ScCu2Si3 (space group C2/m) by r²SCAN => electronic DOS at the Fermi energy 0.22 per eV per atom
Y8CP3S4 (space group R-3m) by r²SCAN => electronic DOS at the Fermi energy 0.29 per eV per atom